{"compound": "Pd6Sb2Sn(10-10) surface", "space_group": "P-62m, no. 189", "system": "19.3-Å-thick slab", "method": "PET-OMat-S (machine-learned potential)", "E_surf [J/m2]": 0.92}
{"compound": "Ca2F2S", "space_group": "I4/mmm, no. 139", "method": "r²SCAN", "cell volume per atom [A^3/atom]": 16.5}
{"compound": "1T-niobium ditelluride", "space_group": "P-3m1, no. 164", "method": "PET-OMAD-S (machine-learned potential)", "remark": "doubtful: it includes the strain energy of another functional's geometry", "ΔHf [eV/atom]": -0.43}
{"compound": "ScNbRuRh", "space_group": "F-43m", "system": "(110) surface, 13.4 Å film", "method": "r2SCAN-L", "remark": "doubtful", "density of electronic states g(E) within roughly 0.2 eV on either side of the Fermi level [states/eV per atom]": 0.770}
{"compound": "Co2NiRhRu", "space_group": "Cm, no. 8", "method": "r²SCAN", "density of electronic states g(E) within roughly 0.4 eV on either side of the Fermi level [states/eV per atom]": 1.134, "electron spin polarization in an energy window around EF [%]": -15.43, "largest single-site spin moment (m_max) [μB]": 2.031, "energy relative to the composition-weighted average of RuRhCo3 and RuRhNi3 in their Cm forms [meV/atom]": 2.099}
{"compound": "BaIrSbO6", "space_group": "P312", "system": "neutral H interstitial, 27-atom cell", "method": "GGA-PBEsol", "net spin magnetization integrated over the cell [μB]": 5, "largest single-site spin moment (m_max) [μB]": 0.825}
{"compound": "C2Y3", "system": "(11-20) film, ~7 Å thick, outermost Y replaced by Lu", "method": "rev-vdW-DF2", "work function Φ [eV]": 2.71}
{"compound": "BaMgO8Se2", "space_group": "R-3, no. 148", "method": "GGA-PBEsol", "CBM effective mass [m_0]": 0.53}